Simulation summary

At the LAK on r2SCAN geometries level, an In atom (neighbours O at 2.05, 2.07, 2.16 and 2.18 Å; nearest metal Ga at 3.03 Å; 2.17 Å from the defect) at an O vacancy (charge +1; the missing O was bonded to 1 In, 1 Ga and 1 Zn; nearest metals Ga at 1.7 Å, Zn at 2.1 Å, In at 2.2 Å, Zn at 2.8 Å and Zn at 3.0 Å) in a-InGaZnO4 (remark: not checked against measurements; a learned potential made the glass; the isotropic part lacks core polarization; this form is never the stable one in HSE06) shows an A_iso(¹¹⁵In) of 257 MHz, a weakest principal hyperfine coupling to the indium-115 nucleus of 231 MHz, a ¹¹⁵In A-tensor principal value (middle by absolute value) of 239 MHz and a principal ¹¹⁵In hyperfine coupling constant of greatest magnitude of 301 MHz.